Crystal & Symmetry & Case & observed & Method & Remark & Result \\
\hline
C32H26N2O4 & P-1 & - & - & HSE06+D3(BJ) & doubtful: the cell isn't fully relaxed & formation energy from the elements -0.19 eV atom⁻¹ \\
rhombohedral IrAgCuBr$_6$ & R3, no. 146 & under biaxial strain of -2.4% in the (0001) plane & - & optPBE-vdW & - & DOS within ~0.2 eV of E$_F$ 0.874 states/eV per atom \\
monoclinic NiCo$_3$Ru$_2$ & Pm, no. 6 & P = 1.5 GPa & - & PBEsol & - & atomic volume 11.3 Å^3/atom \\
triclinic C$_8$H$_5$ClN$_4$ & P$\bar{1}$, no. 2 & under biaxial strain of +1% in the (001) plane & - & rVV10 & doubtful & electron band mass 2.21 m0 \\
InAuSn & I4/mmm & - & - & LDA & doubtful: it includes the strain energy of another functional's geometry & formation energy from the elements -0.05 eV atom⁻¹ \\
zinc oxide & - & - & electron mass = 0.24 m_e (298 K) & LDA & - & electron band mass 0.15 m0 \\
orthorhombic V$_2$Ta & Cmmm, no. 65 & +1.6% axial strain along [100] at fixed cross-section & unstrained V2Ta (C-15, Fd-3m): band gap = 0 eV (a metal, no gap) & PBEsol+DMFT & - & calculated VBM–CBM gap 0.00 eV \\
monoclinic ZrHf$_3$S$_6$Se$_2$ & C2/m, no. 12 & - & - & TM & doubtful: it includes the strain energy of another functional's geometry & formation energy from the elements -1.60 eV atom⁻¹ \\